Calculated properties

## CH₃CCHCCH₃* → CH₃CCHCCH₂* + H* on Al/Ni-terminated NiAl(110)
rev-vdW-DF2 results
remark: this method missed its lab check
transition-state energy relative to the adsorbed reactant: 0.48 eV

## the reaction CH3CO* → CH3* + CO* on Ru(0001)
optB88-vdW//rev-vdW-DF2 results
remark: the same calculation in rev-vdW-DF2 missed its lab check
transition-state energy relative to the adsorbed reactant: 0.96 eV

## surface reaction CN(a) → C(a) + N(a) on the Mo(111) facet
RPBE//rev-vdW-DF2 results
transition-state energy relative to the adsorbed reactant: 0.79 eV

## O₂* → 2 O* on acac-precovered Ir(111) (1.9 acac/nm²), 1.61 nm² cell, acac: acetylacetonate
RPBE//rev-vdW-DF2 results
remark: an adsorbed state may be short-lived; the barrier may be too high, as the path starts above the reactants' lowest state; the top lies below the separated reactants or products
transition-state energy relative to the adsorbed reactant: -0.02 eV

## reaction SiF* → F* + Si* on Mo/Si-terminated tetragonal MoSi2(110)
RPBE//rev-vdW-DF2 results
transition-state energy relative to the adsorbed reactant: 0.87 eV

## the reaction Al(CH3)2Cl2* → Al(CH3)Cl2* + CH3* on Al-terminated Al3Ti(110)
r2SCAN+rVV10//rev-vdW-DF2 results
remark: the same calculation in rev-vdW-DF2 missed its lab check
transition-state energy relative to the adsorbed reactant: 1.10 eV

## CH₂CN* → CHCN* + H* on Cu(111)
r2SCAN+rVV10//rev-vdW-DF2 results
remark: the same calculation in rev-vdW-DF2 missed its lab check
transition-state energy relative to the adsorbed reactant: 1.32 eV

## the reaction SiH3I* → SiH3* + I* on Si-terminated Mo3Si(110)
optB88-vdW//rev-vdW-DF2 results
remark: the same calculation in rev-vdW-DF2 missed its lab check; it probably has a faster way to split
transition-state energy relative to the adsorbed reactant: 0.06 eV
apparent activation barrier, referenced to the gas-phase reactant: -1.52 eV

## F loss from CH₃F* to give CH₃* and F* on Si-terminated C49-TiSi₂(021) (a axis shortest, b axis longest)
RPBE//rev-vdW-DF2 results
transition-state energy relative to the adsorbed reactant: 1.01 eV
apparent activation barrier, referenced to the gas-phase reactant: 1.05 eV

## CH₂OH* → HCHO* + H* on Al/Rh-terminated RhAl(110)
RPBE//rev-vdW-DF2 results
transition-state energy relative to the adsorbed reactant: 0.55 eV

## Al(C₂H₅)Cl₂* → Al(C₂H₅)Cl* + Cl* on Al/Ir-terminated IrAl(110)
RPBE//rev-vdW-DF2 results
transition-state energy relative to the adsorbed reactant: 0.35 eV
apparent activation barrier, referenced to the gas-phase reactant: -0.56 eV

## reaction SiH3OCH(CH2N(CH3)2)(CH3)* → SiH2OCH(CH2N(CH3)2)(CH3)* + H* on Ni/Si-terminated NiSi(010) (axes b < a < c)
RPBE//rev-vdW-DF2 results
remark: it probably has a faster way to split; the reactant is unbound in this method, so this means little
transition-state energy relative to the adsorbed reactant: 0.06 eV

## SiCl₂OCH(CH₂N(CH₃)₂)(CH₃)* + Cl* formation from SiCl₃OCH(CH₂N(CH₃)₂)(CH₃)* on (100)-oriented, nickel-terminated δ-Ni₂Si (axes chosen so that b < a < c)
rev-vdW-DF2 results
remark: this method missed its lab check; it probably has a faster way to split; DFT didn't follow the whole path
transition-state energy relative to the adsorbed reactant: 0.24 eV
apparent activation barrier, referenced to the gas-phase reactant: -1.49 eV

## the reaction CHCO* → CHC* + O* on W(110)
r2SCAN+rVV10//rev-vdW-DF2 results
remark: the same calculation in rev-vdW-DF2 missed its lab check
transition-state energy relative to the adsorbed reactant: 0.82 eV

## dissociation of adsorbed CH₃CH₂CH₂ into CH₃CHCH₂* and H* on Si-terminated CoSi₂(111)
rev-vdW-DF2 results
remark: this method missed its lab check
transition-state energy relative to the adsorbed reactant: 1.14 eV

## the reaction AlBrCl* → AlCl* + Br* on Al/Sc-terminated Al3Sc(111)
r2SCAN+rVV10//rev-vdW-DF2 results
remark: the same calculation in rev-vdW-DF2 missed its lab check
transition-state energy relative to the adsorbed reactant: 0.13 eV

## the reaction (Cp)* → CHCHCHCHCH* on Rh(111) precovered with 4.0 CO per nm², 1.01 nm² cell
r2SCAN+rVV10//rev-vdW-DF2 results
remark: the same calculation in rev-vdW-DF2 missed its lab check on clean surfaces' barriers; the slab's lower magnetic state isn't used
transition-state energy relative to the adsorbed reactant: 1.18 eV
reverse activation barrier from the adsorbed product: 0.72 eV
transition-state energy relative to that on the clean surface, both referenced to the gas phase: -0.29 eV

## NHNH* → NHN* + H* on N/Ti-terminated TiN(100)
rev-vdW-DF2 results
remark: this method missed its lab check
transition-state energy relative to the adsorbed reactant: 1.52 eV
apparent activation barrier, referenced to the gas-phase reactant: -0.52 eV

## the reaction SiClF* → SiF* + Cl* on Si-terminated Mo5Si3(110)
rev-vdW-DF2 results
remark: this method missed its lab check
transition-state energy relative to the adsorbed reactant: 0.82 eV

## SiH₃ transfer from adsorbed cyclo[CH(SiH₃)CHCHCHCH] to the Si-terminated IrSi(011) surface (indexed with b < a < c) to leave adsorbed Cp
rev-vdW-DF2 results
remark: this method missed its lab check; a much lower path may exist; it probably has a faster way to split
transition-state energy relative to the adsorbed reactant: 2.03 eV
apparent activation barrier, referenced to the gas-phase reactant: 0.33 eV

## CH₂CC* → CH₂* + C2* on Si-terminated RhSi(011) (MnP type, lattice parameters b < a < c)
r2SCAN+rVV10//rev-vdW-DF2 results
remark: the same calculation in rev-vdW-DF2 missed its lab check
transition-state energy relative to the adsorbed reactant: 1.39 eV

## CCN* → CN* + C* on Si-terminated TaSi₂(101̄2)
r2SCAN+rVV10//rev-vdW-DF2 results
remark: the same calculation in rev-vdW-DF2 missed its lab check; the surface itself rearranges
transition-state energy relative to the adsorbed reactant: 1.53 eV

## the reaction SiCl2I2* → SiCl2I* + I* on Ru/Si-terminated CsCl-type RuSi(110)
r2SCAN+rVV10//rev-vdW-DF2 results
remark: the same calculation in rev-vdW-DF2 missed its lab check; it probably has a faster way to split
transition-state energy relative to the adsorbed reactant: 0.35 eV
apparent activation barrier, referenced to the gas-phase reactant: -0.81 eV

## hydrogen transfer from CH₂NH₂* to the Sc/Si-terminated ScSi(010) surface (c < a < b axis convention) to give CH₂NH* and H*
optB88-vdW//rev-vdW-DF2 results
remark: the same calculation in rev-vdW-DF2 missed its lab check
transition-state energy relative to the adsorbed reactant: 1.06 eV